Calculated properties

PdAuZn (space group Cm), -0.75% biaxial strain in the (001) plane by DFT (r2SCAN) → unit-cell parameter a 8.502 Å, unit-cell parameter b 3.920 Å, unit cell dimension c 5.616 Å, crystal density 13.43 g/cm3, mean nearest-neighbour distance 2.658 Å, shortest bond length from Zn to its first coordination sphere 2.618 Å
ordered In₀.₅Ga₀.₅S₀.₅Se₀.₅ (space group P6₃mc) by r2SCAN+D3(BJ) → hole effective mass (harmonic mean over directions) 0.360 mₑ
WRuAl2 (space group Ama2), on the lattice of WRuIr2 by AM05 (remark: doubtful) → mean density of states in a window of roughly ±0.2 eV centred on E_F 0.582 states/eV per atom
HfSb2 (space group P4/nmm), +6.75% shear strain between [110] and [001] by PET-OMAD-S (machine-learned potential) (remark: without LO-TO splitting) → ω_max(Γ) 204 cm⁻¹
Hf2Nb2N3 (space group I4/mmm) by DFT-PBEsol → formation energy -1.47 eV/atom
CaCuGaSr (space group R3m) by DFT-PBEsol → elastic modulus C13 13.65 GPa, elastic modulus C33 23.69 GPa, elastic modulus C44 6.61 GPa, orientationally averaged unscreened plasma frequency 3.645 eV, intraband plasma frequency ω_p (E ∥ ab) 3.737 eV, c-axis Drude plasma frequency 3.453 eV
ordered Cd₀.₂Hg₀.₈S₀.₂Te₀.₈ (space group Imm2) by DFT-PBEsol → lowest zone-center optical phonon frequency (negative if imaginary) 14.25 cm⁻¹
AlAs₆Ga₃In₂ (space group P4̄m2) by hybrid DFT (HSE06) → computed E_gap 1.03 eV
Ag2Al (space group P21/m) by N12 → mean density of states in a window of roughly ±0.2 eV centred on E_F 0.280 states/eV per atom
Ti2WAl (space group P4/mmm) by PET-OMat-S (machine-learned potential) → formation energy -0.28 eV/atom
InAlSe2Te (space group Cm) by r2SCAN+D3(BJ) → formation energy -0.62 eV/atom
PtRhScZn (space group F4̄3m) by DFT (r2SCAN) → volume 15.2 Å³ per atom